Compound; Symmetry; Theory; Result
CNGS; #150; DFT-r2SCAN; "effective mass of electrons in the (001) plane 14 m₀; effective electron mass in the c direction 0.67 m₀"
LaCuF6; R-3; DFT-r2SCAN; effective mass of electrons in the (001) plane 38 m₀
Ca4Ta2O9; #165; DFT-r2SCAN; "effective mass of electrons in the (001) plane 7.8 m₀; effective electron mass in the c direction 3.5 m₀"
tin monoselenide; #11; r2SCAN+rVV10; "out-of-plane (⊥ ab) electron effective mass m* 0.074 m₀; electron effective mass me* along the b direction 0.79 m₀; me*[100] 1.3 m₀"
BiMn2O2(PO4); #62; r2SCAN+U; "electron effective mass me* along the b direction 0.53 m₀; effective electron mass in the c direction 1.0 m₀; me*[100] 48 m₀"
α-bismuth(III) oxide; #14; DFT-r2SCAN; "electron effective mass at 3° from c* 0.54 m₀; electron effective mass in a direction tilted 3 degrees from the a axis 0.80 m₀; electron effective mass me* along the b direction 1.4 m₀"
C9H11NO5; #4; r2SCAN+rVV10; "conduction-band effective mass at 13° from the c axis 7.4 m₀; electron effective mass me* along the b direction 8.4 m₀; electron effective mass m* along a direction tilted 13° from the reciprocal axis a* 24 m₀"
PbS2; I4/mcm; DFT-r2SCAN; "effective mass of electrons in the (001) plane 0.19 m₀; effective electron mass in the c direction 0.21 m₀"
Cs3YAc2S6; #12; r2SCAN+rVV10; "electron effective mass me* along the b direction 0.51 m₀; electron effective mass m* along a direction tilted 4° from the reciprocal axis a* 0.52 m₀; conduction-band effective mass at 4° from the c axis 0.60 m₀"
DyZn3P3; #194; DFT-r2SCAN; "effective mass of electrons in the (001) plane 0.37 m₀; effective electron mass in the c direction 1.8 m₀"
K5AgO2Se; P4/mmm; r2SCAN+rVV10; "effective mass of electrons in the (001) plane 1.0 m₀; effective electron mass in the c direction 2.1 m₀"
RbHgIrF6; #149; DFT-r2SCAN; "effective mass of electrons in the (001) plane 1.1 m₀; effective electron mass in the c direction 1.4 m₀"
NaTlSrCl6; #163; r2SCAN+rVV10; "effective mass of electrons in the (001) plane 1.5 m₀; effective electron mass in the c direction 1.2 m₀"
CsK2RhO4; I-42m; DFT-r2SCAN; "effective mass of electrons in the (001) plane 5.8 m₀; effective electron mass in the c direction 12 m₀"
indium vanadate; #63; DFT-r2SCAN; "effective electron mass in the c direction 1.3 m₀; electron effective mass me* along the b direction 3.9 m₀; me*[100] 11 m₀"
C9H14Br2N4; #11; r2SCAN+rVV10; "electron effective mass m* along a direction tilted 2° from the reciprocal axis a* 3.1 m₀; electron effective mass me* along the b direction 5.9 m₀; conduction-band effective mass at 2° from the c axis 15 m₀"
Nb3IBr7; #156; r2SCAN+rVV10; "effective mass of electrons in the (001) plane 5.5 m₀; effective electron mass in the c direction 15 m₀"
Ag5AsSe4Cl2; #38; r2SCAN+rVV10; "electron effective mass me* along the b direction 0.20 m₀; me*[100] 0.24 m₀; effective electron mass in the c direction 0.33 m₀"
CmH2I; #166; r2SCAN+rVV10; "effective mass of electrons in the (001) plane 2.7 m₀; effective electron mass in the c direction 14 m₀"
C10H21NO3; #4; r2SCAN+rVV10; "electron effective mass me* along the b direction 1.6 m₀; me* at 9° from [101] 1.9 m₀; me* at 10° from [10−1] 4.0 m₀"
RbAcTiO4; #11; DFT-r2SCAN; "electron effective mass me* along the b direction 0.64 m₀; electron effective mass m* along a direction tilted 22° from the reciprocal axis a* 0.65 m₀; me* at 15° from [10−1] 0.93 m₀"
Cs3ThF7; #8; DFT-r2SCAN; "electron effective mass me* along the b direction 0.57 m₀; conduction-band effective mass at 9° from the c axis 0.60 m₀; electron effective mass m* along a direction tilted 9° from the reciprocal axis a* 0.70 m₀"
AgPuBr5; #15; r2SCAN+rVV10; "me* at 10° from [10−1] 5.9 m₀; electron effective mass me* along the b direction 11 m₀; me* at 9° from [101] 13 m₀"
GdPS; Pnma; DFT-r2SCAN; "me*[100] 0.16 m₀; electron effective mass me* along the b direction 0.67 m₀; effective electron mass in the c direction 14 m₀"